DFT results

| compound | symmetry | theory | result |
|---|---|---|---|
| trigonal Y3TlZn2 | P-3m1 | PBEsol | longitudinal speed of sound in a polycrystal 4.004 km/s; transverse speed of sound in a polycrystal 2.221 km/s; elastic Debye temperature 257.5 K |
| tetragonal Nb2Si2C3 | I4/mmm | r2SCAN | volume 11.4 Å³/atom |